DFT results

gamma-copper(I) iodide(110) surface [No. 216] (19.0 Å film) was studied in r²SCAN, where its electron affinity equals 2.9 eV. As measured, CuI (F-43m) has an electron affinity of 3 eV.
Within PBEsol, monoclinic hafnium oxide(010) surface [No. 14] (7.7 Å film) is found to have an electron affinity of 1.9 eV. When HfO2 (phase not stated) is measured, the electron affinity is 2.5 eV.